Computed values

clean Si(001)-2×1, reaction H2S(g) → SH* + H* (dissociative adsorption) at facing atoms of two dimer rows (bare Si and bare Si), 2.36 nm² cell | r2SCAN+rVV10 (remark: not checked against measurements) | E_ads of the unreacted molecule (negative = bound): -1.01 eV
amorphous InZnO_x (In/Zn = 2/1), O atom (bonded to 3 In and 1 Zn; 2.56 Å from the defect) at an O vacancy with one H 2.7 Å away (charge -1; as H on metal; the missing O was bonded to 3 In and 1 Zn; the metals nearest to the vacant site are In at 1.5 Å, In at 2.1 Å, Zn at 2.2 Å, In at 2.4 Å and In at 3.7 Å) | LAK on r2SCAN geometries (remark: such values missed their lab check; a learned potential made the glass; it may ionize in a larger cell; metals trap two of the electrons, and in HSE06 such forms are almost never as stable as charge +1) | ¹⁷O quadrupolar coupling constant C_Q: 3.01 MHz
zincblende GaAs [No. 216], gold atom occupying a gallium lattice site (AuGa), charge 0, spin 1, about C3v symmetry, nucleus: Ga with 4 As at 2.45 to 2.47 Å, 3.99 Å from the atom with the most spin, mean of 6 alike | HSE06 (remark: the ground state is unsure; sensitive to the k-mesh; the isotropic part lacks core polarization) | ⁶⁹Ga isotropic hyperfine coupling: -8.09 MHz | b(⁶⁹Ga) (axial hf term, A∥ = a + 2b): 2.90 MHz
decomposition of NH3* to NH2* + H* over Ir(111) in the presence of coadsorbed cyclopentadienyl (Cp) at 1.9 nm⁻², A = 1.61 nm² | harmonic transition-state theory on rev-vdW-DF2 (remark: this method missed its lab check on clean surfaces' barriers; the layer rearranges into a lower form than its reference; the layer has a lower arrangement that the search missed) | log10 of the backward rate constant in site⁻¹ s⁻¹ at 300 °C and unit coverages: 6.2
gaseous ZrMe2, name: dimethylzirconium | binary-encounter-Bethe (BEB) theory on G0W0 levels//ωB97X-D3(BJ) (remark: not checked against measurements; a ground state's spin is unsure) | maximum total electron ionization cross section σ_max: 13.8 Å² | electron energy at the peak of the ionisation cross section: 61 eV
gaseous Pt(CO)3(SMe2), name: tricarbonyl(dimethyl sulfide)platinum | ωB97M-V//ωB97X-D3(BJ) | energy change of the cation on relaxation from the neutral geometry: -0.72 eV
RhCl3 on Al/Rh-terminated RhAl(110) with 15.8 preadsorbed Rh atoms per nm², A = 1.01 nm² | rev-vdW-DF2 (remark: the surface itself rearranges; it may split as it lands) | total net Bader charge summed over the adsorbate atoms: -0.73 e | ΔΦ (after minus before adsorption): 0.10 eV | highest harmonic wavenumber of the adsorbate: 294 1/cm
amorphous GaZnO_x (Ga/Zn = 1/2), Zn atom (bonded to 4 O; 2.90 Å from the defect) at interstitial H (charge +1; as a hydroxyl; nearest metals Zn at 2.3 Å, Zn at 2.5 Å, Ga at 2.6 Å, Zn at 2.8 Å and Zn at 2.9 Å) | LAK on r2SCAN geometries (remark: such values missed their lab check; a learned potential made the glass) | ⁶⁷Zn quadrupolar coupling constant C_Q: 25.1 MHz
Si2CN4 [No. 41], vanadium atom occupying a carbon lattice site | DD-RSH-CAM (remark: less sure for a partly filled d or f shell; a charge may not be stable; this method missed its lab check) | ε(0/−) − Ev: 4.88 eV | Ec − ε(0/−): 2.57 eV | ε(−/2−) − Ev: 4.95 eV | Ec − ε(−/2−): 2.51 eV
tellurantimony (Sb2Te3), cobalt atom occupying an antimony lattice site (CoSb) | r2SCAN+rVV10 | unpaired electron count at charge -1: 3 | unpaired electron count at charge -2: 2 | on-site magnetic moment of Co in the -1 charge state, integrated over the PAW sphere: 2.30 μ_B | on-site magnetic moment of Co in the -2 charge state, integrated over the PAW sphere: 1.81 μ_B
gas-phase dissociative ionization e⁻ + BMe2(dmae) → BMe2⁺ + dmae + 2 e⁻, dmae: 2-dimethylaminoethoxo | B2GP-PLYP-D3(BJ)//ωB97X-D3(BJ) (remark: not checked against measurements) | reaction threshold energy from thermochemistry at 0 K: 11.94 eV
clean α-Al2O3(0001) slab, C atom (bonded to H, 2 C and Co; one of 5 alike) of intact adsorbed CoCp(CO)2, 0.73 nm⁻² coverage | PBEsol ΔSCF on r2SCAN+rVV10 geometries (remark: not checked against measurements) | core-level C 1s binding-energy shift (relative to C bonded to H, 2 C and Co in gaseous CoCp(CO)2): -0.05 eV